Computed values

compound, system, method, remark, result
the reaction RuOF4* + AlH3* → AlH3F* + RuOF3* on Ru(0001), -, r2SCAN+rVV10//rev-vdW-DF2, this method puts whole depositions too far uphill, reaction energy for separately adsorbed reactants and products -2.38 eV
the reaction Al(CH3CH(CH2)CH3)3* + RhF6* → Al(CH3CH(CH2)CH3)3F* + RhF5* on Al/Rh-terminated RhAl(110), -, optB88-vdW//rev-vdW-DF2, this method puts whole depositions too far uphill, reaction energy for separately adsorbed reactants and products -4.20 eV
SiCl3I(a) → SiCl2I(a) + Cl(a) on the Si-terminated (10-12) face of TaSi2, -, RPBE//rev-vdW-DF2, not checked against measurements, reaction energy for separately adsorbed reactants and products -0.76 eV
clean W(110) surface, "reaction MoO2Cl2 → MoO2Cl2* (between the inhibitors) at a full inhibitor layer of pyridine (bound by pyridine → C5H4N* + ½ H2; 4.7 per nm²), less one molecule per cell,, 1.48 nm² supercell", r2SCAN+rVV10, "not checked against measurements; the inhibitors move aside, over an unknown barrier", "reaction energy before product desorption, relative to the separated reactants -3.84 eV"